Computed values

crystal & method & remark & result \\
\hline
MoSi$_{2}$N$_{4}$/WSTe bilayer & r2SCAN+rVV10 with HSE06 band edges & - & conduction band offset ΔE$_{c}$ (positive if lower in WSTe) -0.678 eV \\
cuprite Cu$_{2}$O(111)/4H SiC(0001)A heterostructure & r2SCAN+rVV10 with HSE06 band edges & - & valence band offset ΔE$_{v}$ (positive if lower in SiC) 0.530 eV; conduction band offset ΔE$_{c}$ (positive if lower in SiC) -0.659 eV \\
Fm-3m RaF2(111) on F-43m GaAs(111)B & r2SCAN+rVV10 with HSE06 band edges & - & valence band offset ΔE$_{v}$ (positive if lower in GaAs) -4.38 eV; conduction band offset ΔE$_{c}$ (positive if lower in GaAs) 2.12 eV \\
orthorhombic CuSbS$_{2}$(001) on monoclinic Ga$_{2}$O$_{3}$(100) & r2SCAN+rVV10 & - & work of separation 0.409 J/m^2; shortest interatomic distance across the interface 2.86 Å; interface dipole -0.380 eV \\
AlB2-type YSi$_{2}$(10$\bar{1}$0)/tetragonal AlGaAs$_{2}$(100) [zincblende (110)] stack, lattice match 3 & r2SCAN+rVV10 with HSE06 band edges & this method failed a lab check: a barrier's change between two metals on one substrate & n-type Schottky barrier 1.23 eV; p-type Schottky barrier 0.515 eV \\
cubic PbTiO$_{3}$(110) on monoclinic BaTi$_{2}$O$_{5}$(10$\bar{1}$) & r2SCAN+rVV10 & - & work of separation 1.99 J/m^2; shortest interatomic distance across the interface 1.91 Å; interface dipole 0.554 eV \\
Fm-3m GeTe(100) on P-31m CdAs2O6(10-10), fit 2 & r2SCAN+rVV10 with HSE06 band edges & - & valence band offset ΔE$_{v}$ (positive if lower in CdAs$_{2}$O$_{6}$) 4.87 eV; conduction band offset ΔE$_{c}$ (positive if lower in CdAs$_{2}$O$_{6}$) 0.931 eV \\
F-43m InP(100) on Pa-3 RuS2(100) & r2SCAN+rVV10 with HSE06 band edges & - & valence band offset ΔE$_{v}$ (positive if lower in RuS$_{2}$) 0.723 eV; conduction band offset ΔE$_{c}$ (positive if lower in RuS$_{2}$) 0.356 eV \\